Computed values

r2SCAN+U gives monoclinic Mn3O5(OH) (#8) a DOS effective mass md* of the conduction band of 5.7 m_0, an effective density of states in the conduction band at 300 K of 3.4e+20 cm^-3, a gap to the next-higher conduction band in the same spin channel of 0.20 eV, an energy of the opposite-spin conduction band minimum above the CBM of 0.27 eV, a mh* of 2.2 m_0 and a valence band DOS mass of 2.7 m_0.